DFT results

[DFT-r2SCAN] orthorhombic In₂CoLa (Cmcm): reflectivity (450 nm) = 50 %, reflectivity (550 nm) = 52 %, reflectivity (633 nm) = 51 %, reflectivity (650 nm) = 51 %
[r²SCAN shifted to the HSE06 gap] monoclinic Ta₃TiLaO₁₁ (C2): refractive index n_b at 589 nm = 2.18, n(589 nm) at 21° from c = 2.19, n (λ = 589 nm, E at 21° to a) = 2.25
[DFT-r2SCAN] hexagonal Cu₃Sc₃GeSi₂ (P-62m): average volume of scandium atoms by Bader partitioning = 10.9 Å^3, average volume of copper atoms by Bader partitioning = 15.0 Å^3, average volume of germanium atoms by Bader partitioning = 20.5 Å^3, average volume of silicon atoms by Bader partitioning = 21.5 Å^3
[DFT-r2SCAN] monoclinic PdBi₂Ag₂O₆ (C2/m): calculated E_g^dir (with SOC) = 0.81 eV
[DFT-r2SCAN] GaPO2S2 (C2): electron effective mass m* along a direction tilted 13° from the reciprocal axis a* = 0.54 mₑ, electron mass parallel to the b-axis = 0.71 mₑ, electron effective mass along a direction 13° from [001] = 1.1 mₑ
[r²SCAN shifted to the HSE06 gap + spin-orbit coupling] monoclinic PbSr₂I₆ (C2/m): direct-transition absorption onset at α = 1 × 10⁴ cm⁻¹ = 3.03 eV, calculated absorption onset relative to the band gap = 0.08 eV, direct-transition absorption onset at α = 10 × 10⁴ cm⁻¹ = 3.28 eV, direct-transition absorption coefficient α(589 nm) = 0.00 per μm, theoretical maximum power conversion efficiency of a 0.5 μm thick solar cell from direct absorption = 4.1 %
[DFT-HSE06] tetragonal InCs₄SbCl₁₂ (P4/mmm): calculated band gap E_g = 2.1 eV
[r²SCAN+U] Fe6O7F5 (C2): width of the fully spin-polarized energy window below the VBM = 0.15 eV, fully spin-polarised energy range at the bottom of the conduction band = 1.21 eV
[DFT-r2SCAN] NiPdB (P21/m): Fermi-level DOS projected onto Ni 3d orbitals (per eV per Ni atom) = 0.56, Fermi-level DOS projected onto Pd 4d orbitals (per eV per Pd atom) = 0.36, Fermi-level DOS projected onto B 2p orbitals (per eV per B atom) = 0.23
[DFT-r2SCAN] hexagonal SnHf₄C₂Te (P-6m2) (remark: metallic, and in good metals electrons carry most of the heat): B/G ratio = 1.49, longitudinal acoustic velocity = 4.88 km s⁻¹, transverse elastic wave velocity v_t = 2.91 km s⁻¹, average acoustic velocity = 3.22 km s⁻¹, θ_D = 369 K, κ_L,min = 0.88 W/(m·K)
[r²SCAN+U] monoclinic Mo₉O₂₅ (Pc): ΔE_hull = 5 meV per atom, D_calc = 4.02 g cm⁻³
[r²SCAN+rVV10] monoclinic NO₆Cl (C2/c): D_calc = 2.39 g cm⁻³; vs measured: density = 2.2 g/cm³ (solid, single crystal)
[DFT-r2SCAN] ScRhAgAu (Pmmm): unscreened intraband plasma energy = 3.22 eV, minimum Drude plasma frequency over polarization directions = 2.99 eV, energy of the lowest-lying plasmon = 9.93 eV, percentage of solar radiation absorbed by an opaque slab = 40 %, daylight transmittance of a 10 nm film = 12 %, spectral extent of optical hyperbolicity = 0.00 eV
[DFT-r2SCAN] Mo2Al8Si (C2/m): plasma energy = 3.01 eV, root mean square (RMS) electron velocity on the Fermi surface = 3.88 ×10⁵ m/s, product of electrical resistivity ρ and carrier mean free path λ = 23.2 ×10⁻¹⁶ Ω m², minimum plasma frequency = 2.61 eV, maximum plasma energy ħω_p = 3.61 eV, ρλ product along the best axis = 18.2 ×10⁻¹⁶ Ω m²
[DFT-r2SCAN] tetragonal Rh₄Ni₄Fe (I4/mmm): average volume of iron atoms by Bader partitioning = 9.9 Å^3, average volume of nickel atoms by Bader partitioning = 10.8 Å^3, average volume of rhodium atoms by Bader partitioning = 14.6 Å^3
[DFT-r2SCAN] ScZrRuZn (P4mm), 99Ru Mössbauer spectrum: isomer shift (IS) at the Ru site relative to Ru metal = 0.00 mm/s, Ru Mössbauer quadrupole coupling constant e²qQ = 0.12 mm/s, Ru-site V_zz = 1.57 ×10²¹ V/m², ruthenium electric field gradient (EFG) asymmetry parameter = 0.00
[DFT-r2SCAN] monoclinic Au₄Pt₂La₃ (C2/m): plasma energy = 3.59 eV, root mean square (RMS) electron velocity on the Fermi surface = 4.73 ×10⁵ m/s, product of electrical resistivity ρ and carrier mean free path λ = 19.4 ×10⁻¹⁶ Ω m², minimum plasma frequency = 3.07 eV, maximum plasma energy ħω_p = 4.03 eV, ρλ product along the best axis = 15.5 ×10⁻¹⁶ Ω m²
[DFT-r2SCAN] cubic Ga₁₂RhY₄ (Im-3m): number of 4d electrons per yttrium atom in filled states = 2.3, normalized first moment of the occupied Y 4d projected density of states about E_F = -2.63 eV, number of 4d electrons per rhodium atom in filled states = 8.3, normalized first moment of the occupied Rh 4d projected density of states about E_F = -2.68 eV, number of 4s electrons per gallium atom in filled states = 1.1, normalized first moment of the occupied Ga 4s projected density of states about E_F = -6.30 eV
[DFT-r2SCAN] NaTiVS4 (Cm): minimum Ti–S interatomic distance = 2.38 Å, minimum V–S interatomic distance = 2.42 Å, minimum Na–S interatomic distance = 2.84 Å
[DFT-r2SCAN] trigonal Ga₃Au₂ (P-3m1): number of 5d electrons per gold atom in filled states = 9.5, normalized first moment of the occupied Au 5d projected density of states about E_F = -5.43 eV, number of 4s electrons per gallium atom in filled states = 1.3, normalized first moment of the occupied Ga 4s projected density of states about E_F = -6.11 eV, number of 4p electrons per gallium atom in filled states = 2.0, normalized first moment of the occupied Ga 4p projected density of states about E_F = -4.18 eV
[r²SCAN+rVV10] orthorhombic RaSeCl (Immm): electron effective mass m* = 0.40 mₑ
[DFT-r2SCAN] tetragonal Pd₃Y₂Sr (P4/mmm): lightness in the CIE L*a*b* color space = 78, CIELAB a* (+ red, − green) = 1, b* coordinate in CIELAB colour space = 16, C*_ab = 16
[r²SCAN+rVV10] monoclinic GdBrCl₂ (C2/m): Neel temperature = 3.1 K, magnetic transition temperature from mean-field theory (MFT) = 7.6 K, Θ_CW = -7.8 K, magnon bandwidth = 0.56 meV, max. magnon speed = 0.25 km s⁻¹, smallest spin wave velocity = 0.03 km s⁻¹
[r²SCAN+rVV10] monoclinic La₄N₂SeS₂ (C2/m): number of 4p electrons per selenium atom in filled states = 4.5, mean energy of the filled selenium 4p states measured from the valence band edge = -2.32 eV, number of 3p electrons per sulfur atom in filled states = 4.8, mean energy of the filled sulfur 3p states measured from the valence band edge = -1.91 eV